First-principles data

At the a search for hops corrected in HSE06 (with a learned potential, which alone relaxed some or all structures) level, Sn7GeO16 in Immm shows a HSE06 3D percolation barrier for interstitial H migration of 1.3 eV.